DFT results

1. Ge2AlTaO6 in #146, 2D sheet, thickness 1 layer: r2SCAN+rVV10 cleavage energy 0.3 J m-2
2. WSeTe in #59, 2D sheet, 2-layer-thick film: r2SCAN+rVV10 cleavage energy 0.4 J m-2